Computed values

Task: estimate the PBEsol on HSE06 geometries result for Ca on Al's site next to Sc on Al's site in wurtzite AlN (P63mc) (charge 0, spin 1/2, about C1 symmetry, nucleus: N with 4 Al at 1.86 to 1.90 Å, 2.79 Å from the atom with the most spin).
Answer: ¹⁴N isotropic hyperfine coupling constant 1.77 MHz, nitrogen-14 anisotropic hyperfine parameter (A∥ − a)/2 3.39 MHz, ¹⁴N NQCC 0.12 MHz and site spin magnetisation (Voronoi-cell integration) 0.063 electrons

Task: estimate the r2SCAN on HSE06 geometries result for Al on B's site next to Si on B's site in h-BN (P63/mmc) (at the measured lattice, charge 0, spin 1/2, about C1 symmetry, nucleus: N with 2 B at 1.43 to 1.44 Å and 1 Si at 1.71 Å, 1.71 Å from the atom with the most spin) (remark: in a test radical the isotropic part was over 25% off the all-electron value).
Answer: ¹⁴N isotropic hyperfine coupling constant 20.1 MHz and nitrogen-14 anisotropic hyperfine parameter (A∥ − a)/2 2.92 MHz